Simulation summary

CuIrO₂ [P6₃/mmc], temperature: 300, grain: 50, mass of: Ir, mass: 103.0 by Boltzmann equation in PET-MAD, on a structure that the potential relaxed and DFT didn't, with Ir's mass set to 103 -> mean lattice thermal conductivity in grains of 50 nm at 300 K by the Boltzmann equation in a learned potential, with one element's mass changed 14.18 W/(m K)